Calculations on N on O's site next to Zn on Al's site in alpha-Al2O3 (space group R-3c) (charge 0, spin 1, about C1 symmetry) with PBEsol on HSE06 geometries (remark: such values missed their lab check; not corrected for spin contamination) yield a DSS of 30372 MHz and a magnitude of the transverse zero-field splitting from dipolar spin-spin coupling alone of 545 MHz.